Simulation summary

monoclinic ZrO2 (P21/c), interstitial Zr, charge +2, atom: Zr with 7 O at 2.06 to 2.28 Å, 4.3 Å from the defect; r²SCAN ΔSCF (remark: such values missed their lab check, which had only other elements); initial-state component of the zirconium 3d XPS chemical shift, referenced to the defect-free host 0.46 eV